SiGe (space group #51), at 1.5 GPa by SCAN → lowest optical phonon at the zone centre (negative if imaginary) 113.5 cm⁻¹
MoWSe₄ (space group #59), uniaxial [010] strain of +0.5% by GFN1-xTB (tight binding) → lowest optical phonon at the zone centre (negative if imaginary) 19.85 cm⁻¹
GeSb2S4, sheet by PET-OMat-S (machine-learned potential) → lowest optical phonon at the zone centre (negative if imaginary) 32.94 cm⁻¹
Al₄P₃As (space group #8) by r2SCAN+D3(BJ) → lowest optical phonon at the zone centre (negative if imaginary) 96.54 cm⁻¹
CdI2-type anhydrous magnesium chloride by PBE+D3(BJ) → lowest optical phonon at the zone centre (negative if imaginary) 159.2 cm⁻¹, mean electronic relative permittivity 2.876, long-wavelength refractive index (mean over directions) 1.696, birefringence (extraordinary less ordinary index) -0.074; vs lab value: MgCl2 (chloromagnesite): refractive index 1.675 (at 589 nm, anisotropic crystal)
Mo₅W₃ (space group #10) by PET-MAD-S 1.6 (machine-learned potential) → lowest optical phonon at the zone centre (negative if imaginary) 108.0 cm⁻¹
gallium(III) iodide, nanosheet by DFT (PBE) → lowest optical phonon at the zone centre (negative if imaginary) 40.62 cm⁻¹
Ga₄Se₃S (space group #156) by PBE+D3(BJ) → lowest optical phonon at the zone centre (negative if imaginary) 21.02 cm⁻¹
SnSi3 (space group P3m1), +1.6% uniaxial strain along [11-20] by PET-OMAD-S (machine-learned potential) → lowest optical phonon at the zone centre (negative if imaginary) 64.15 cm⁻¹
ZnGa (space group #123), lattice parameters set to AgZn values by DFT (PBE) → lowest optical phonon at the zone centre (negative if imaginary) 133.9 cm⁻¹
Ba₂CsAsCl₂ (space group #187), uniaxially strained by +2.25% along [112̄0], zero transverse strain by DFT (PBE) → lowest optical phonon at the zone centre (negative if imaginary) 20.47 cm⁻¹
Y₂La₄O₉ (space group #146), +1% biaxial strain in (0001), no Poisson relaxation by DFT (PBEsol) → lowest optical phonon at the zone centre (negative if imaginary) 84.12 cm⁻¹
dialuminum trisulfide (space group #9) by PET-OMat-S (machine-learned potential) → lowest optical phonon at the zone centre (negative if imaginary) 88.15 cm⁻¹
ZrSe2, sheet, +3% uniaxial strain in its plane, at right angles to a shortest lattice vector by GFN1-xTB (tight binding) → lowest optical phonon at the zone centre (negative if imaginary) 98.31 cm⁻¹
scandium orthoaluminate (space group #221) by MACE-MPA-0 (machine-learned potential) → lowest optical phonon at the zone centre (negative if imaginary) -249.2 cm⁻¹
MoW₂Si₆ (space group #21), (100) in-plane biaxial strain of +2.4% by PET-OMat-S (machine-learned potential) → lowest optical phonon at the zone centre (negative if imaginary) 127.2 cm⁻¹
SbTaO₄ (space group #65) by MACE-MPA-0+D3(BJ) (machine-learned potential) → lowest optical phonon at the zone centre (negative if imaginary) -117.2 cm⁻¹
La2GeSiO7 (space group Cm), on the lattice of In2GeSiO7 by r2SCAN meta-GGA → lowest optical phonon at the zone centre (negative if imaginary) -44.22 cm⁻¹, mean electronic relative permittivity 3.708, long-wavelength refractive index (mean over directions) 1.926
Bi₂AlIn (space group #166) by DFT-LDA → lowest optical phonon at the zone centre (negative if imaginary) 57.52 cm⁻¹
rutile-type vanadium difluoride by PW91 → lowest optical phonon at the zone centre (negative if imaginary) 14.59 cm⁻¹
aluminum(III) oxide (space group #160), (0001) in-plane biaxial strain of -0.75% by SevenNet-l3i5 (machine-learned potential) → lowest optical phonon at the zone centre (negative if imaginary) 217.5 cm⁻¹
cubic perovskite MoBaO₃ by PET-MAD-S 1.6 (machine-learned potential) → lowest optical phonon at the zone centre (negative if imaginary) 144.9 cm⁻¹
HgCdS₂ (space group #115), uniaxial [110] strain of -1% by DFT (PBEsol) → lowest optical phonon at the zone centre (negative if imaginary) 33.42 cm⁻¹
SbAl2NP2 (space group I-4m2) by PET-OMAD-S (machine-learned potential) → lowest optical phonon at the zone centre (negative if imaginary) 50.53 cm⁻¹
zirconium(IV) oxide (space group #137), uniaxial [001] strain of -2.4% by DFT (PBEsol) → lowest optical phonon at the zone centre (negative if imaginary) 140.2 cm⁻¹
rock-salt scandium monosulphide (space group #225), (001) in-plane biaxial strain of +2% by DFT-LDA → lowest optical phonon at the zone centre (negative if imaginary) 294.5 cm⁻¹
W₂CoMnO₈ (space group #3) by CHGNet 0.3.0 (machine-learned potential) → lowest optical phonon at the zone centre (negative if imaginary) 75.07 cm⁻¹
Li5SbO5 (space group C2/m), +1.5% uniaxial strain along [001] by DFT (PBEsol) → lowest optical phonon at the zone centre (negative if imaginary) 159.2 cm⁻¹, mean electronic relative permittivity 3.291, long-wavelength refractive index (mean over directions) 1.814
2H-tungsten(IV) telluride by rev-vdW-DF2 → lowest optical phonon at the zone centre (negative if imaginary) 19.11 cm⁻¹
Zn₃CdO₄ (space group #8) by MACE-MPA-0 (machine-learned potential) → lowest optical phonon at the zone centre (negative if imaginary) 63.03 cm⁻¹
GaIn₃P₄ (space group #8), lattice parameters set to In₃GaAs₄ values by DFT (PBE) → lowest optical phonon at the zone centre (negative if imaginary) 58.85 cm⁻¹
Sc₂YLaO₆ (space group #123) by DFT (PBEsol) → lowest optical phonon at the zone centre (negative if imaginary) -211.4 cm⁻¹